Calculated properties

rev-vdW-DF2 gives Ti(CH3CH(CH3)O) adsorbed on Si-terminated C54-TiSi2(111) a shortest adsorbate-to-substrate Ti–Si bond distance of 2.58 Å, a minimum Ti(ads)-Ti(surf) bond distance of 2.75 Å, a carbon–carbon bond length in the adsorbate of 1.52 Å, a Ti–O bond length in the adsorbate of 1.78 Å and a C–O bond length in the adsorbate of 1.43 Å.